Computed values

formula; case; method; remark; result
F at the Cu/TiN coincidence phase boundary with (111) planes facing each other and N-terminated TiN; most energetically favourable site, 1 impurity atom per 0.66 nm², cell matching 4:3, misorientation 30°, strain on TiN -2.4%/-2.4%; r²SCAN; an idealized interface, with no sites tried inside the TiN; "closest F-Cu separation at the solute atom 2.09 angstrom; closest F-N separation at the solute atom 2.70 angstrom; q_Bader of the F solute -0.75 e; Voronoi volume of the F solute 11.1 Å³"
F segregated at the Σ5 (310)[001] symmetric tilt grain boundary in fcc Cu; optimal segregation site, A = 0.81 nm² per solute atom; r²SCAN; -; "closest F-Cu separation at the solute atom 2.04 angstrom; q_Bader of the F solute -0.77 e; Voronoi volume of the F solute 12.5 Å³"